Formula, Symmetry, Theory, Volume per atom [Å³ per atom]
orthorhombic IrZrSi2, "Cmcm, no. 63", r²SCAN, 16.2